formula & space group & method & electron band mass [m_0] \\
\hline
InSc$_5$N$_6$ & #8 & rSCAN & 0.56 \\
Cu$_2$TiWO$_6$ & #146 & PBE & 1.02 \\